| Formula | Space group | Case | Theory | Remark | Electron effective mass m* [mₑ] |
|---|---|---|---|---|---|
| cesium hexafluoroosmate(V) | R-3m | under uniaxial strain of +0.5% in the [1-100] direction | PBEsol | doubtful | 4.94 |